{"compound": "GaAlAs2 (P-4m2) with Mg on 12.5% of the Al sites (1.4×10²¹ cm⁻³)", "system": "ordered alloy, periodic array of neutral dopants, at the undoped r2SCAN lattice, no spin-orbit coupling", "method": "HSE06 on r2SCAN geometries", "remark": "not checked against measurements", "valence band maximum relative to the Fermi level [eV]": 0.257, "E_CBM − E_F [eV]": 2.023}
{"compound": "InAs (F-43m) with Sn on 3.12% of the As sites (5.6×10²⁰ cm⁻³)", "system": "periodic array of neutral dopants, at the undoped r2SCAN+rVV10 lattice, no spin-orbit coupling", "method": "r2SCAN meta-GGA", "remark": "not checked against measurements", "valence band maximum relative to the Fermi level [eV]": 0.147, "E_CBM − E_F [eV]": 0.181}
{"compound": "Ge (Fd-3m) doped with 0.781 at.% substitutional Cd (3.4×10²⁰ cm⁻³)", "system": "periodic array of neutral dopants, at the undoped r2SCAN lattice, no spin-orbit coupling, conduction band edge taken at L", "method": "TASK on r2SCAN geometries", "remark": "not checked against measurements", "Fermi energy measured down from the top of the valence band in the dopant-free host with as many holes and a uniform neutralizing background [eV]": 0.360}
{"compound": "heavily germanium-doped AlAs (F-43m, 1.4×10²¹ dopant atoms/cm³ on 6.25% of the arsenic sites)", "system": "periodic array of neutral dopants, at the undoped r2SCAN lattice, no spin-orbit coupling", "method": "HSE06 on r2SCAN geometries", "remark": "not checked against measurements", "Fermi energy measured down from the top of the valence band in the dopant-free host with as many holes and a uniform neutralizing background [eV]": 0.241}
{"compound": "Ca-doped InP (F-43m, 6.1×10²⁰ cm⁻³, 3.12% of In sites substituted)", "system": "periodic array of neutral dopants, at the undoped r2SCAN+rVV10 lattice, no spin-orbit coupling", "method": "TASK on r2SCAN geometries", "remark": "not checked against measurements", "valence band maximum relative to the Fermi level [eV]": 0.152, "E_CBM − E_F [eV]": 2.014}
{"compound": "heavily Mg-doped GaAlAs2 (P-4m2) with 3.12% substitution on the Ga sublattice (3.4×10²⁰ cm⁻³)", "system": "ordered alloy, periodic array of neutral dopants, at the undoped r2SCAN lattice, no spin-orbit coupling", "method": "LAK on r2SCAN geometries", "remark": "not checked against measurements", "valence band maximum relative to the Fermi level [eV]": 0.112, "E_CBM − E_F [eV]": 1.926}
{"compound": "germanium (space group Fd-3m) with a substitutional vanadium concentration of 1.4×10²¹ atoms/cm³ (3.12 at.%)", "system": "periodic array of neutral dopants, at the undoped r2SCAN lattice, no spin-orbit coupling, conduction band edge taken at L", "method": "TASK on r2SCAN geometries", "remark": "not checked against measurements", "Fermi energy measured down from the top of the valence band in the dopant-free host with as many holes and a uniform neutralizing background [eV]": 0.540}
{"compound": "AlP (F-43m) with C on 3.12% of the P sites (7.6×10²⁰ cm⁻³)", "system": "periodic array of neutral dopants, at the undoped r2SCAN lattice, no spin-orbit coupling", "method": "HSE06 on r2SCAN geometries", "remark": "not checked against measurements", "energy of the VBM above the Fermi level for the undoped host at the same hole concentration, assuming rigid bands [eV]": 0.134, "electronic density of states at E_F from the undoped band structure, held rigid with the same number of valence band holes [per eV per cm³]": 8.2e+21}
{"compound": "SiGe (F-43m) with Be on 1.56% of the Ge sites (3.7×10²⁰ cm⁻³)", "system": "ordered alloy, periodic array of neutral dopants, at the undoped r2SCAN lattice, no spin-orbit coupling", "method": "r2SCAN meta-GGA", "remark": "not checked against measurements", "energy of the VBM above the Fermi level for the undoped host at the same hole concentration, assuming rigid bands [eV]": 0.296, "electronic density of states at E_F from the undoped band structure, held rigid with the same number of valence band holes [per eV per cm³]": 4e+21}
{"compound": "Li-doped CdTe (F-43m, 9.0×10²⁰ cm⁻³, 6.25% of Cd sites substituted)", "system": "periodic array of neutral dopants, at the undoped r2SCAN+rVV10 lattice, no spin-orbit coupling", "method": "LAK on r2SCAN geometries", "remark": "not checked against measurements", "Fermi energy measured down from the top of the valence band in the dopant-free host with as many holes and a uniform neutralizing background [eV]": 0.195}
{"compound": "Ca-doped InSb (F-43m, 4.5×10²⁰ cm⁻³, 3.12% of In sites substituted)", "system": "periodic array of neutral dopants, at the undoped r2SCAN+rVV10 lattice, no spin-orbit coupling", "method": "r2SCAN meta-GGA", "remark": "not checked against measurements", "energy of the VBM above the Fermi level for the undoped host at the same hole concentration, assuming rigid bands [eV]": 0.200, "electronic density of states at E_F from the undoped band structure, held rigid with the same number of valence band holes [per eV per cm³]": 3.6e+21}
{"compound": "Si (Fd-3m) doped with 0.781 at.% substitutional In (3.9×10²⁰ cm⁻³)", "system": "periodic array of neutral dopants, at the undoped r2SCAN lattice, no spin-orbit coupling", "method": "HSE06 on r2SCAN geometries", "remark": "not checked against measurements", "valence band maximum relative to the Fermi level [eV]": 0.156, "E_CBM − E_F [eV]": 1.151}